[PBE] Si₃Ge₃N₈ in C2: formation energy referenced to the I-43d phases of Ge₃N₄ and Si₃N₄ = 2.057 meV atom⁻¹